Simulation summary

Task: estimate the LDA result for a bilayer of WSiGeN4 (N-Ge-N-W-N-Si-N from the bottom) on WSi2N4 midway between AbBcBbA BcCaCcB and AbBcBbA CaAbAaC stacking (sites lettered from the bottom, anions in capitals, strained to a common lattice) (remark: not checked against measurements).
Answer: energy referenced to the AbBcBbA BcCaCcB stacking configuration 13.77 meV per unit cell, interlayer distance between facing atomic planes 3.037 angstrom and dipole potential step (upper vacuum relative to lower vacuum) 543.2 mV